Task: estimate the PBEsol ΔSCF on r2SCAN+rVV10 geometries result for a C atom (bonded to 3 H and C; one of 12 alike) of intact adsorbed Hf(OtBu)4 on Ru(0001) with a quarter monolayer of atomic oxygen adsorbed at hcp hollows in a (2×2) arrangement (coverage 0.57 per nm²) (remark: its lab check passed, but had no case like this; a bond of the surface opens).
Answer: C 1s core-level binding energy relative to EF (calibrated against one experimental peak) 284.63 eV

Q: What does PBEsol ΔSCF on r2SCAN+rVV10 geometries give for a C atom (bonded to 3 H and Si; C-Si 1.87 Å) of intact adsorbed SiMe2Cl2 on hydroxylated monoclinic HfO2(-111), with 2.3 terminal OH and 2.3 bridging OH per nm² (coverage 0.76 per nm²) (remark: its lab check passed, but had no case like this; partly dissociated, with a bond stretched by over 18%; at best metastable, as a reacted form is lower)?
A: The C 1s binding energy (referenced to the vacuum level of the adsorbate-free surface, calibrated to one measured line) is 289.30 eV.